Calculated properties

## amorphous HfO₂ with 6.7 × 10¹⁴ F atoms/cm², bis(ethylcyclopentadienyl)ruthenium adsorbed on a full inhibitor layer of aniline (bound by aniline → aniline*; 3.3 per nm²), less one molecule per cell,, A = 1.19 nm² per cell
transition-state theory on rev-vdW-DF2//r2SCAN+rVV10 results
remark: not checked against measurements; one patch of a glass that a learned potential made; the slab has a lower form; with estimated vibrations
Arrhenius parameter Ea of molecular desorption at 250 °C: 0.86 eV
log10(k_des/s⁻¹) for molecular desorption at 150 °C: 8.0
log10(k_des/s⁻¹) for molecular desorption at 250 °C: 10.0
log10(k_des/s⁻¹) for molecular desorption at 350 °C: 11.3